formula & method & remark & energy relative to the free gas (at the transition state for passing through) [eV] & barrier to pass through the sheet from its physisorption well [eV] \\
\hline
one N2 molecule on free-standing graphene with a six-atom hole (one ring) whose 6 rim atoms are replaced by O & rev-vdW-DF2 on r²SCAN+rVV10 geometries & r2SCAN+rVV10 missed its lab check on the few such cases measured; partly strain, at r2SCAN+rVV10's lattice constant & 0.16 & 0.292 \\